When an O atom (bonded to 4 Zn at 1.96 to 2.12 Å) in a-InZnO (In:Zn = 1:5) (pristine structure from quench run 6) is calculated with LAK on r²SCAN geometries (remark: such values missed their lab check; a learned potential made the glass), the ¹⁷O quadrupolar coupling constant C_Q is 3.55 MHz.

We ran a collision-limit estimate on PBE0-D3(BJ) on the gas-phase reaction [GaCl2(OAc)]2 → 2 GaCl2(OAc) (remark: not checked against measurements) and found that its upper-limit estimate of log10(k_∞ / s⁻¹) at T = 200 °C is 8.1, its upper-limit estimate of log10(k_∞ / s⁻¹) at T = 300 °C is 10.1 and its upper-limit estimate of log10(k_∞ / s⁻¹) at T = 400 °C is 11.5.

When interstitial Cu in rutile SnO2 [P42/mnm] (charge +2, 1 unpaired electron, no free-carrier scattering, 1e20 defects/cm³) is calculated with PBEsol (partly with r²SCAN force constants) + T-matrix and Boltzmann transport (remark: the same calculation in r2SCAN missed its lab check on dopants that give free carriers; the defect's scattering is probably a little low; leaves out scattering by the defect's spin or reorientation), the average inverse relaxation time for phonon-defect scattering at 1.5 THz is 6.7 ns⁻¹, the average inverse relaxation time for phonon-defect scattering at 2 THz is 34 ns⁻¹, the average inverse relaxation time for phonon-defect scattering at 3 THz is 97 ns⁻¹, the average inverse relaxation time for phonon-defect scattering at 4 THz is 100 ns⁻¹, the average inverse relaxation time for phonon-defect scattering at 6 THz is 120 ns⁻¹ and the average inverse relaxation time for phonon-defect scattering at 8 THz is 110 ns⁻¹.

We ran ωB97M-V//r²SCAN+rVV10 on the etch reaction CuCl(s) + PEt3(g) → CuCl(PEt3)(g) of solid CuCl [F-43m] (remark: only r2SCAN+rVV10 has a lab check's verdict) and found that its overall reaction energy, normalized per atom removed is 0.03 eV.

We ran harmonic transition-state theory on rev-vdW-DF2 on the elementary step IrCl(CO)₃* → Ir(CO)₃* + Cl* on NH-covered Ir(111) with 5.8 preadsorbed NH per nm² (slab area 1.03 × 10⁻¹⁴ cm² per cell) (remark: this method missed its lab check on clean surfaces' barriers; a bond is so stretched that an adsorbate may be little more than its pieces; the layer rearranges into a higher form than its reference, and a lower one may exist; the saddle has no imaginary mode on a rigid slab; may be too fast, as any rise to the separated fragments isn't counted) and found that its log10(k_f/s⁻¹) at 200 °C is 8.6, its log10(k_f/s⁻¹) at 300 °C is 9.3 and its log10(k_f/s⁻¹) at 400 °C is 9.8.

When tantalum on the hafnium site in hafnium zirconium oxide HfZrO₄ [Pc] (polar orthorhombic phase, Hf and Zr in alternate (001) planes, charge -1, spin 1, about C1 symmetry, nucleus: Zr with 7 O at 2.05 to 2.33 Å, 3.36 Å from the atom with the most spin) is calculated with PBEsol on HSE06 geometries (remark: hardly checked against measurements for such a metal; the isotropic part lacks core polarization), the ⁹¹Zr anisotropic hyperfine coupling constant b (A∥ = a + 2b) is -0.80 MHz.

We ran r²SCAN+rVV10 on the band of the bend of CH bonded to two C and Ru (the 4th highest in wavenumber of 4 such; 5 modes per cell) at the reacting site after the step N-H* + RuCp2 → N-Ru(C5H5)* + CpH on (0001) surface of β-Si₃N₄ bearing 6.0 NH₂ and 6.0 NH per square nanometer (computational cell 1.5 nm² in area) (remark: such values missed their lab check in r2SCAN+rVV10; the product may have lower forms) and found that its intensity-weighted band center in the harmonic approximation is 856 cm⁻¹ and its harmonic wavenumber after deuteration (H → D) is 657 cm⁻¹.

We ran r²SCAN molecular dynamics on the recoil ejection of Cl from the surface of Si(110), with one H on each top Si atom, then modified (added HCl: 2.4 per nm²) (kick along the outward normal to the Cl atom, which has 1 Cl-Si bond to the surface and lies 1.01 Å below the highest atom, 1.25 nm² cell at 0 K, one trajectory after a recoil of 9.322 eV) and found that its kinetic energy of the chlorine atom's motion normal to the surface at 61.87 fs into the trajectory is 3.04 eV, its kinetic energy of the chlorine atom's motion normal to the surface at 74.31 fs into the trajectory is 2.26 eV, its kinetic energy of the chlorine atom's motion normal to the surface at 89.17 fs into the trajectory is 1.73 eV, its kinetic energy of the chlorine atom's motion normal to the surface at 106.77 fs into the trajectory is 1.36 eV and its kinetic energy of the chlorine atom's motion normal to the surface at 126.57 fs into the trajectory is 1.18 eV.

When electron-impact ion-pair formation from gas-phase Cr(CO)₄(N₂) producing Cr(CO)₃(N₂)⁻ and CO⁺ is calculated with B2GP-PLYP-D3(BJ)//ωB97X-D3(BJ) (remark: not checked against measurements; the double hybrid and the other functionals disagree; spin-contaminated), the thermodynamic threshold energy at 0 K is 15.34 eV.

When the reaction 1/2 S2(g) → S(surface) on S/Rh(100) with 7.0 S atoms nm⁻² adsorbed on the originally clean surface (periodic surface cell, 1.15 nm² in area) is calculated with r²SCAN+rVV10 (remark: this method missed its lab check; its electronic state is in doubt; r2SCAN+rVV10's magnetism here may be an artefact), the mean energy change of the reaction on going from zero to this coverage is -3.79 eV and the average reaction energy from 3.5 per nm² to this coverage is -3.63 eV.

When O interstitial near the amorphous ZrO₂/amorphous SiO₂ interface (host a-ZrO₂, depth from interface 1: 0.8 Å, bonded neighbors: 2 O at q = +2, 3 Zr at q = -2, Fermi level: VBM of a-ZrO₂, reservoir: O₂ molecules) is calculated with HSE (remark: one site in one model; the defect moves or rebonds away from this site; not converged with the cell's size; its depth differs with its charge; not checked against measurements), the defect formation energy in charge state -2 is 4.46 eV.

We ran transition-state theory on HSE06-D3(BJ)//r²SCAN+rVV10 with a CCSD(T) cluster correction on the etch step (*O)SiF3 + ClF3(g) → *OClF2 + SiF4(g) (ClF3 breaking the last Si-O back bond; once the site has reacted with 2 HF) on a-SiO₂ with F at an areal density of 4.1 × 10¹⁴ cm⁻² (Si site with initial Si-F bond lengths of 1.56, 1.57 and 1.57 Å and Si-O of 1.60 Å, cleavage of the 1.60 Å bond, 1.45 nm² surface cell) (remark: r2SCAN+rVV10 missed its lab check on barriers; a lower path may exist; one patch of a glass that a learned potential made; one site of one small amorphous model; the surface is metastable, as it has a lower form) and found that its log10 reaction rate (s⁻¹ per free site, from gas, 1 Torr, 25 °C) is -19.4, its log10 reaction rate (s⁻¹ per free site, from gas, 1 Torr, 250 °C) is -11.3, its log10 reaction rate (s⁻¹ per free site, from gas, 1 Torr, 600 °C) is -6.8, its log₁₀ of the surface reaction rate constant k (s⁻¹) from the adsorbed state at 25 °C is -13.2, its log₁₀ of the surface reaction rate constant k (s⁻¹) from the adsorbed state at 250 °C is -3.1 and its log₁₀ of the surface reaction rate constant k (s⁻¹) from the adsorbed state at 600 °C is 2.3.

We ran r²SCAN on Cd impurity in titanium silicide TiSi [Pnma] (Δμ_i ≤ 0 and vacancy E_f ≥ 0 as the only bounds on the rich limits, no limits from other compounds) (remark: this method missed its lab check; this route is in doubt) and found that its activation energy for Si-vacancy-mediated diffusion at equilibrium under Ti-rich conditions, referenced to the most stable site is 4.25 eV and its activation energy for Si-vacancy-mediated diffusion at equilibrium under Si-rich conditions, referenced to the most stable site is 6.17 eV.

When an O atom (bonded to 1 In, 1 Ga and 1 Zn; 2.82 Å from the defect) at an O vacancy holding two H (charge +2; as one H on metal and a hydroxyl; the missing O was bonded to 4 Zn; nearest metals Zn at 1.8 Å, Zn at 2.1 Å, Zn at 2.7 Å, Zn at 2.9 Å and Ga at 3.5 Å) in amorphous indium gallium zinc oxide with an atomic ratio of In:Ga:Zn = 1:3:6 is calculated with HSE06 on r²SCAN geometries (remark: such values missed their lab check; a learned potential made the glass), the ¹⁷O quadrupolar coupling constant C_Q is 5.31 MHz.

When As on Ga's site in zinc-blende GaP [F-43m] (charge -1, spin 1/2, about C3v symmetry, nucleus: Ga with 4 P at 2.35 to 2.36 Å, 6.97 Å from the atom with the most spin, mean of 3 alike) is calculated with HSE (remark: the isotropic part lacks core polarization), the A_iso(⁶⁹Ga) is 27.3 MHz and the anisotropic part (A∥ − a_iso)/2 of the ⁶⁹Ga hyperfine interaction is 1.11 MHz.

When Li impurity in niobium nitride Nb₂N [P3̄1m] (Δμ_i ≤ 0 and vacancy E_f ≥ 0 as the only bounds on the rich limits, no limits from other compounds) is calculated with RPBE on r²SCAN geometries (remark: the same calculation in r2SCAN missed its lab check), the activation energy for Nb-vacancy-mediated diffusion at equilibrium under Nb-rich conditions, referenced to the most stable site is 5.37 eV and the activation energy for Nb-vacancy-mediated diffusion at equilibrium under N-rich conditions, referenced to the most stable site is 4.15 eV.

We ran HSE on a gallium–magnesium defect pair (Ga_Al–Mg_Al) in θ-Al₂O₃ (charge +1, spin 1, on the Al site with 4 O at a mean 1.77 Å and the Al site with 6 O at a mean 1.93 Å, about C1 symmetry, nucleus: Mg with 6 O at 1.94 to 2.12 Å, part of the defect, 2.12 Å from the atom with the most spin) and found that its ²⁵Mg NQCC is -9.87 MHz, its quadrupole asymmetry parameter is 0.74, its integrated spin magnetization in the atom's Voronoi volume is -0.007 electrons, its PAW-sphere s spin population of the atom is -0.002 electrons, its N_p↑ − N_p↓ in the atom's PAW sphere is -0.002 electrons and its d-orbital spin population in the atom's PAW sphere is -0.001 electrons.

We ran GGA-PBEsol on m-phase ZrO₂ with P21/c symmetry (lattice-matched to the polar phase's (101) plane under -2% biaxial strain, in its own preferred orientation by energy) (remark: not checked against measurements; the monoclinic phase is strongly distorted) and found that its calculated E_gap is 4.22 eV.

When a metal with a share of the trapped electrons at interstitial H (charge -1; with two electrons trapped on metals) in amorphous In-Ga-Zn oxide (In:Ga:Zn = 3:2:1) is calculated with r²SCAN (remark: such values missed their lab check; a learned potential made the glass; most sites may ionize in a larger cell; some sites aren't minima in HSE06; some sites include a lasting rearrangement of the glass; most sites are probably less stable than at charge +1), the ⁷¹Ga QCC magnitude (C_Q), avg. of 5 sites where the metal is Ga is 18.5 MHz, the lower end of the range of unsigned ⁷¹Ga quadrupole couplings C_Q at 5 such gallium sites is 8.6 MHz, the upper end of the range of unsigned ⁷¹Ga quadrupole couplings C_Q at 5 such gallium sites is 23.9 MHz and the site-to-site variation (1σ) in the magnitude of the ⁷¹Ga nuclear quadrupole coupling constant C_Q among 5 gallium sites is 6.1 MHz.

We ran a mean-field microkinetic model on optB88-vdW//rev-vdW-DF2 (worse than guessing on published processes) on a thermal ALD process for TiSi₂ with a TiF₄ dose, then a Si₂H₆ dose, on Si/Ti-terminated C54-TiSi₂(131) (cell axes a < b < c) (doses: 10 Pa for 2 s then 100 Pa for 10 s, with 5 s purges) (remark: this model missed its lab check; some by-products' volatility is assumed; saturation is unsure, as dense layers rebuild the surface; no growth of TiSi2; that may be false, as this functional puts deposition too far uphill) and found that its net Si deposition per ALD cycle at 100 °C is 0.00 atoms/nm², its net Ti deposition per ALD cycle at 100 °C is 0.00 atoms/nm², its net Si deposition per ALD cycle at 200 °C is 0.00 atoms/nm², its net Ti deposition per ALD cycle at 200 °C is 0.00 atoms/nm², its net Si deposition per ALD cycle at 300 °C is 0.00 atoms/nm² and its net Ti deposition per ALD cycle at 300 °C is 0.00 atoms/nm².

When an O atom (bonded to 4 In; 3.52 Å from the defect) at an O vacancy holding one H (charge -1; as H on metal; the missing O was bonded to 3 In; nearest metals In at 1.7 Å, In at 1.9 Å, In at 2.2 Å, In at 3.3 Å and In at 3.7 Å) in amorphous In2O3 is calculated with LAK on r²SCAN geometries (remark: such values missed their lab check; a learned potential made the glass; the structure isn't a minimum in HSE06; it may ionize in a larger cell; metals trap two of the electrons, and in HSE06 such forms are almost never as stable as charge +1; the sign means little, as η is near 1), the ¹⁷O quadrupolar coupling constant C_Q is 2.63 MHz.

When a C atom (bonded to 3 H and O; one of 3 alike) of intact adsorbed Si(nPr)(OMe)3 on hydroxylated anatase TiO₂(001) at a terminal OH coverage of 4.7 nm⁻² (adsorbed at a surface density of 0.78 × 10¹⁴ per cm²) is calculated with PBEsol ΔSCF on r²SCAN+rVV10 geometries (remark: its lab check passed, but had no case like this; the real surface's full reconstruction is left out), the C 1s core ionization energy (relative to the vacuum level of the surface with no adsorbate, calibrated using one experimental peak) is 291.85 eV.

When Si-O bond breaking by H₃PO₄(aq) in SiO₂ modeled as a Si(OH)F₂-OSiH₃ cluster (2 added explicit waters, c(etchant) = 1 mol/L, along the associative path) is calculated with ωB97M-V/SMD//B3LYP-D4 (remark: this method missed its lab check), the electronic energy of the reactant complex relative to the isolated reactants is -45.1 kJ mol⁻¹, the electronic energy of the first saddle point (Si–O bond formation) measured from the separated reactants is -34.6 kJ mol⁻¹, the electronic energy change from the separated reactants to the first intermediate (adduct) is -40.8 kJ mol⁻¹, the electronic energy ΔE of the second TS (transfer of H) measured from the separated reactants is -12.4 kJ mol⁻¹, the E_el(INT2, adduct) − E_el(separated reactants) is -16.4 kJ mol⁻¹ and the third-step (Si–O bond scission) transition-state electronic energy relative to the reactants at infinite separation is -12.0 kJ mol⁻¹.

When the second saddle point along the reaction path for Cd–Te bond rupture by HF in water-solvated Cd(OH)(H₂O)₂-TeH (cluster model for CdTe) (3 further explicit waters, etchant at 1 mol/L, a path on which the metal first binds the new group; at this point: Cd-O forms and Cd-Te breaks) is calculated with ωB97M-V/SMD//B3LYP-D4, the Wiberg bond order (WBO) of the cadmium–tellurium bond to the leaving group is 0.06, the IAO-derived charge of the cadmium center is 1.57 e, the IAO charge on the leaving Te is -0.75 e and the Wiberg bond order of the Cd–O bond being formed is 0.07.